{"compound": "CsLa12Zn6Ge5AsO13", "space_group": "P2/m", "method": "DFT (r2SCAN)", "elongation of the Wulff shape": 1.02, "equilibrium crystal shape (ECS) flatness": 2.48, "dominant facet family's share of the equilibrium crystal shape (ECS) area [%]": 57, "mean specific surface energy of the Wulff polyhedron [J/m2]": 0.56, "energy of formation for a particle 5 nanometres in size [eV/atom]": -2.263, "Wulff shape sphericity Ψ": 0.76}